DFT results

Crystal & System & Theory & Remark & Result \\
\hline
gaseous Cu(allyl)⁻ & doublet, rearranged, anion of: (allyl)copper & ωB97X-D3(BJ) & - & zero-point energy 1.847 eV \\
m-ZrO$_2$ & C$_{\mathrm{O}}$-C$_{\mathrm{O}}$ complex, in its lowest form at each charge & r2SCAN meta-GGA & not checked against measurements & relaxation volume (charge +1, Fermi level at the valence band top) 2.3 Å³; relaxation volume (charge +1, Fermi level at the conduction band bottom) 2.4 Å³ \\
elementary step CF$_{3}$C(O)CC(O)CF$_{2}$O* + * → CF$_{2}$C(O)CC(CF$_{3}$)O* + O* on Cu(111) & - & harmonic transition-state theory on optB88-vdW//rev-vdW-DF2 & the same calculation in rev-vdW-DF2 missed its lab check on barriers & log10 of the forward rate constant in s⁻¹ (200 °C) -1.6; log10 of the forward rate constant in s⁻¹ (300 °C) 1.0; log10 of the forward rate constant in s⁻¹ (400 °C) 2.8; log10 of the backward rate constant in s⁻¹ (300 °C, per site at unit coverages) 10.7 \\
clean monoclinic HfO$_2$(001) slab & O atom (bonded to H and C, and to 2 Hf of the surface; donating an H bond to O) of intact adsorbed MeOH, coverage 0.95 per nm² & PBEsol ΔSCF on r²SCAN+rVV10 geometries & not checked against measurements; the surface is metastable, as it has a lower form; at best metastable, as a reacted form is lower & core-level O 1s binding-energy shift (relative to O bonded to H and C in gaseous MeOH) 0.23 eV \\
pristine p(2×2)-reconstructed Si(100) with buckled dimers & N atom (bonded to 2 C and Ta, and to Si of the surface; N-C 1.48 Å, N-Ta 2.47 Å, N-surface Si 1.89 Å) of intact adsorbed Ta(NMe2)5, coverage 0.85 per nm² & r²SCAN ΔSCF on r²SCAN+rVV10 geometries & not checked against measurements; partly dissociated, with a bond stretched by over 18%; at best metastable, as a reacted form is lower & core-level N 1s binding-energy shift (relative to N bonded to 2 C and Ta in gaseous Ta(NMe2)5, 1.44, 1.45 and 2.03 Å from its heavy neighbours) 1.97 eV; initial-state part of the N 1s shift (relative to N bonded to 2 C and Ta in gaseous Ta(NMe2)5, 1.44, 1.45 and 2.03 Å from its heavy neighbours) 3.57 eV; final-state (screening) part of the N 1s shift (relative to N bonded to 2 C and Ta in gaseous Ta(NMe2)5, 1.44, 1.45 and 2.03 Å from its heavy neighbours) -1.60 eV \\
two-atom system of uncharged C and Kr in free space & lowest electronic state found, relative to the separate atoms & scalar-relativistic Hartree-Fock & not checked against measurements & interaction energy (1.5 Å apart) 5.875 eV; interaction energy (1.6 Å apart) 4.194 eV; interaction energy (1.8 Å apart) 2.295 eV; interaction energy (2 Å apart) 1.312 eV; interaction energy (2.2 Å apart) 0.751 eV; interaction energy (2.4 Å apart) 0.422 eV \\
polar orthorhombic (Pca21) Hf0.5Zr0.5O2 with Ge on 6.25% of the cation sites & (111) film at -2% biaxial strain, one quasi-random Hf15Zr15Ge2O64 cell, uniform polarization reversal with oxygen crossing the cation planes, through Pbcm & r²SCAN+rVV10 & - & volume per cation site (at the transition state) 32.04 Å³; computed band gap (at the transition state) 4.18 eV \\
Br(ads) on bare Co(0001), atomic adsorption & coverage 1.19 per nm² & r²SCAN+rVV10 & - & deformation energy of the surface 0.08 eV; interaction energy of the deformed adsorbate and surface -3.76 eV; nonlocal dispersion term of the adsorption energy -0.22 eV; zero-point energy change on adsorption 0.02 eV; highest harmonic wavenumber of the adsorbate 269 cm-1 \\
pristine NiSi(010) in the Pnma setting with b as the smallest lattice parameter & surface Ni atom (bonded to 4 Si, and to As of the adsorbate; 0.2 Å above the adsorbate-free surface's top heavy atom) beside intact adsorbed AsH3, coverage 0.89 per nm² & PBEsol ΔSCF on r²SCAN+rVV10 geometries & its lab check passed, but had no case like this; the thin slab distorts; the surface is metastable, as it has a lower form; at best metastable, as a reacted form is lower & core-level Ni 2p3/2 binding-energy shift (relative to the substrate's own line) -0.53 eV \\
wurtzite GaN co-doped with Li (2.08% of cation sites) and Si (4.17% of cation sites) & stress-free, one quasi-random Ga45Si2LiN48 cell, single domain & r2SCAN meta-GGA & the same calculation in r2SCAN+rVV10 missed its lab check & piezoelectric constant d33 2.5 pm/V; piezoelectric constant d31 -1.3 pm/V; piezoelectric constant d15 -2.9 pm/V; piezoelectric constant d33,f of a clamped film (along c) 1.88 pm/V \\
H-free a-SiO_xC_y with 9 at.% C (cell composition Si$_{42}$C$_{10}$O$_{64}$) & reaction Si-C + HF → Si-F + H-C of one molecule with one Si-C bond, mean over 3 typical bonds & r²SCAN+rVV10 & this method missed its lab check on reaction energies; the glass is a bond-switching model & reaction energy (from the free gas and the empty glass, negative if favourable) -0.21 eV \\
the aqueous equilibrium [PbCl3]⁻ + Cl⁻ + H2O ⇌ [PbCl4(H2O)]²⁻ & - & PBE0-D3(BJ)/SMD//B3LYP-D4 with no outer waters & the same calculation in ωB97M-V/SMD missed its lab check; the method's mean absolute error on like measurements is 8.8 log units & log10 of the binding constant at 25 °C -5.0 \\
gas-phase electron-impact dissociative ionization e + SiH$_2$(SH) → SiH$_2$⁺ + SH + 2e & - & PBE0-D3(BJ)//ωB97X-D3(BJ) & not checked against measurements & thermochemical threshold energy at 0 K 12.00 eV \\
cyclo[CH(SiH)CHCHCHCH]* → cyclo[CH(Si)CHCHCHCH]* + H* on the Si-terminated (111) surface of NiSi$_2$ & - & RPBE//rev-vdW-DF2 & not checked against measurements & reaction energy (each species adsorbed separately) 0.11 eV \\
Ir(111) slab with a C$_2$H$_5$ adsorbate layer & 1.03 nm² cell & rev-vdW-DF2 & - & mean formation energy per adsorbate (6.8 per nm², against CH4(g) and H2(g)) 1.10 eV; mean formation energy per adsorbate (7.8 per nm², against CH4(g) and H2(g)) 1.30 eV; mean formation energy per adsorbate (8.7 per nm², against CH4(g) and H2(g)) 1.59 eV \\
*CH$_3$NH → *CH$_3$N + *H on the Al/Rh-terminated RhAl(110) facet & - & harmonic transition-state theory on optB88-vdW//rev-vdW-DF2 & the same calculation in rev-vdW-DF2 missed its lab check on barriers & log10 of the forward rate constant in s⁻¹ (200 °C) 5.9; log10 of the forward rate constant in s⁻¹ (300 °C) 7.2; log10 of the forward rate constant in s⁻¹ (400 °C) 8.2; log10 of the backward rate constant in s⁻¹ (300 °C, per site at unit coverages) 3.6 \\
splitting of adsorbed CH$_2$CH into adsorbed C$_2$H$_2$ and one hydrogen adatom on the nitrogen-terminated (10-11) plane of epsilon-phase TaN & - & RPBE//rev-vdW-DF2 & the barrier may be too low, as DFT didn't follow the whole path & activation barrier from the adsorbed reactant 0.32 eV \\
Si–O bond cleavage in SiF$_3$-OSi(OH)$_2$F (a cluster model of SiO$_2$) by HF together with H$_3$O⁺ in aqueous solution & 3 further explicit waters, etchant at 1 mol/L, its parts already together, associative path & LC-ωPBE-D3(BJ)/SMD//B3LYP-D4 & this method missed its lab check; the change with temperature is unreliable & log10 of the Eyring rate per bond in s⁻¹ (80 °C, 1 mol/L of preassociated etchant) 3.8 \\
two-atom system of uncharged Ne and Os in free space & lowest electronic state found & scalar-relativistic r²SCAN & - & energy of the next electron configuration found above the lowest (0.9 Å apart) 0.84 eV; energy of the next electron configuration found above the lowest (1.3 Å apart) 0.81 eV; energy of the next electron configuration found above the lowest (1.4 Å apart) 0.19 eV; energy of the next electron configuration found above the lowest (1.6 Å apart) 0.03 eV; energy of the next electron configuration found above the lowest (1.8 Å apart) 0.47 eV; energy of the next electron configuration found above the lowest (2.4 Å apart) 0.22 eV \\
amorphous In-Ga-Zn oxide (In:Ga:Zn = 4:1:1) & Zn atom (bonded to 4 O at 1.91 to 2.15 Å), defect-free, quenched sample 2 & r2SCAN meta-GGA & such values missed their lab check; a learned potential made the glass & quadrupole coupling C_Q of ⁶⁷Zn 34.8 MHz; field-gradient asymmetry η 0.22 \\
gas-phase ion-pair formation e⁻ + BMe(OEt) → B(OEt)⁺ + CH3⁻ + e⁻ & - & ωB97M-V//ωB97X-D3(BJ) & not checked against measurements & thermochemical threshold energy at 0 K 11.06 eV \\
In-for-Se substitution in a freestanding monolayer of InSe & - & HSE06 hybrid DFT & not checked against measurements & formation energy when neutral (from solid In and solid Se) 3.23 eV; formation energy when neutral (In-rich) 1.94 eV; formation energy when neutral (Se-rich) 4.52 eV \\
bare α-Al2O3(0001) & O atom (in C2H7OSi; bonded to H and Si, and to Al of the surface) of reacted SiMe3(OH) (split into C2H7OSi (on Al and O) and CH3 (on Al)), coverage 0.73 per nm² & r²SCAN ΔSCF on r²SCAN+rVV10 geometries & its lab check passed, but had no case like this; other products may be lower & core-level O 1s binding energy (from the vacuum level of the adsorbate-free surface, calibrated to one measured line) 539.22 eV; core-level O 1s binding-energy shift (relative to the substrate's own line) 3.89 eV; initial-state part of the O 1s shift (relative to the substrate's own line) 2.87 eV; final-state (screening) part of the O 1s shift (relative to the substrate's own line) 1.02 eV \\
adsorbed Cl$_2$ on TMS-capped α-cristobalite SiO$_2$(101), 2.4 O-TMS/nm² and 2.4 OH/nm² & coverage 0.61 per nm², intact & r²SCAN+rVV10 & not checked against measurements; distant slab atoms move, so it may depend on the cell's size; one of several forms of this termination; at best metastable, as a reacted form is lower in r2SCAN+rVV10 & adsorption energy (negative if bound) -0.39 eV \\